First-principles data

NbAsP [C2/m], (100) surface, 15.8 Å film by PET-OMAD-S (machine-learned potential) → surface formation energy 2.20 J m⁻²
orthorhombic palladium monosilicide(100) surface, 11.2 Å thick film by DFT-PBE → surface formation energy 1.49 J m⁻²
K₂HgO₂(100) surface [I4/mmm], 3.9 Å thick film by PET-OMat-S (machine-learned potential) → surface formation energy 0.24 J m⁻²
body-centered tetragonal indium metal(001) surface, 4.6 Å thick film by CHGNet 0.3.0 (machine-learned potential) → surface formation energy 0.11 J m⁻² [lab value: In (I4/mmm): mean surface energy 0.63 J/m² (generally measured just below the melting point)]
tetragonal hafnium dioxide(100) surface, 7.1 Å thick film by DFT-PBE (remark: doubtful: it includes the strain energy of another functional's geometry) → surface formation energy 0.99 J m⁻²
AuCuI₂(112̄0) surface [P3m1], 6.7 Å thick film by DFT-PBE → surface formation energy -0.03 J m⁻²
FeNiP₄(110) surface [P2/m], 5.0 Å thick film by DFT-PBEsol (remark: doubtful) → surface formation energy 0.93 J m⁻²
ordered Hf₀.₅Zr₀.₅Se₂(010) surface [P2₁/m], 5.9 Å thick film by PET-MAD-S 1.6+D3(BJ) (machine-learned potential) → surface formation energy 1.17 J m⁻²
α-PbF2 [Pnma], (010) surface, 9.6 Å film by LAK (remark: doubtful: it includes the strain energy of another functional's geometry) → surface formation energy 0.47 J m⁻²
cubic aluminium nitride(110) surface [F4̄3m], 4.6 Å thick film by PET-OMAD-S (machine-learned potential) → surface formation energy 2.43 J m⁻²
HfTiN2 [P4/mmm], (110) surface, 4.4 Å film by DFT-PBE (remark: doubtful: it includes the strain energy of another functional's geometry) → surface formation energy 1.42 J m⁻²
CdZnNCl [R3m], (11-20) surface, 6.9 Å film by MACE-MPA-0 (machine-learned potential) → surface formation energy 0.27 J m⁻²
CoNiSi₂(010) surface [Pmc2₁], 17.2 Å thick film by DFT-PBE (remark: doubtful: it includes the strain energy of another functional's geometry) → surface formation energy 3.10 J m⁻²
CsCl-type RuTi(110) surface, 13.1 Å thick film by PET-OMat-S (machine-learned potential) → surface formation energy 2.52 J m⁻²
ZnInAlS4 [R3m], (11-20) surface, 4.0 Å film by PET-MAD-S 1.6 (machine-learned potential) → surface formation energy 0.35 J m⁻²
B2 AlPt(110) surface [Pm3̄m], 13.0 Å thick film by EAM (force field) → surface formation energy 1.08 J m⁻²